Computed values

Calculations on Au<sub>2</sub>ScZr in Pm with DFT-r2SCAN yield a mean Bader charge (Sc) of 1.68 e, a mean Bader charge (Zr) of 1.73 e and a mean Bader charge (Au) of -1.71 e.
Calculations on C<sub>3</sub>LuNa<sub>3</sub>O<sub>9</sub> in Ama2 with DFT-r2SCAN yield a mean Bader charge (Na) of 0.90 e, a mean Bader charge (Lu) of 2.29 e, a mean Bader charge (C) of 2.37 e and a mean Bader charge (O) of -1.34 e.
With r²SCAN+rVV10, we obtain for La4PN2Te2 in C2/m a mean Bader charge (La) of 1.77 e, a mean Bader charge (P) of -1.38 e, a mean Bader charge (N) of -1.65 e and a mean Bader charge (Te) of -1.21 e.
Calculations on Ca<sub>2</sub>GaSi<sub>3</sub> in Imm2 with DFT-r2SCAN yield a mean Bader charge (Ca) of 1.36 e, a mean Bader charge (Ga) of -0.50 e and a mean Bader charge (Si) of -0.74 e.